compound & symmetry & theory & V/N [Å³ per atom] \\
\hline
CoCuSi$_2$ & Pmn2$_1$ & MACE-MPA-0 (machine-learned potential) & 12.5 \\